DFT results

TaC (Fm3̄m), hydrogen interstitial defect (Hᵢ), most stable site, H next to 1 C by r2SCAN → minimum H-C distance 1.13 Å, distance from H to the nearest ideal C lattice site 1.07 Å
MoC (P-6m2), H trapped at a vacancy of Mo, H next to 1 C by r2SCAN → minimum H-C distance 1.15 Å, H distance to the closest unrelaxed C site (occupied sites only) 1.06 Å, distance from H to the nearest Mo vacancy 1.2 Å